Simulation summary

With BLYP, we obtain for Rh₂Pd intermetallic (I4/mmm) (remark: doubtful: it includes the strain energy of another functional's geometry) an energy of formation of 0.12 eV/atom. Calculations on MgLaSc₂Pd₄ intermetallic (R-3m) with r²SCAN+D3(BJ)-ATM (remark: doubtful: it includes the strain energy of another functional's geometry) yield an energy of formation of -0.81 eV/atom. With r2SCAN, we obtain for NiMoAlB₂ (nickel molybdenum aluminum boride) (C2/m) a density of states within about 0.4 eV of the Fermi level of 0.337 states/eV per atom. With M08-HX, we obtain for GeHgO₃ (R-3c) an onset of strong absorption (10 per μm) of 6.893 eV, a reflectance at 589 nm of 9.899 %, a refractive index at 589 nm of 1.918, an extinction coefficient at 589 nm of 0.000, a refractive index at 193 nm of 2.211 and an extinction coefficient at 193 nm of 0.005. With r²SCAN+rVV10, we obtain for an isolated sheet of NiNb₂S₆ (nickel niobium sulfide) (C2/m) (layer count 1) an energy of formation of -0.98 eV/atom. With HSE06, we obtain for Ge incorporated on the Ni sublattice (GeNi) in NiB (nickel boride) (Cmcm) (sublattice concentration 1/12) (remark: doubtful: it includes the strain energy of another functional's geometry) a substitution energy of 4.16 eV. With PBEsol, we obtain for the (100) surface of Ga2MnWO8 (Cmmm) (9.5 Å film) a surface energy of 1.97 J/m2. Calculations on Se incorporated on the O sublattice (SeO) (site 3 of 4) in Ti₆O₇ (titanium oxide) (C2/m) (sublattice concentration 1/14) with MACE-MPA-0 (machine-learned potential) yield a substitution energy of 4.22 eV.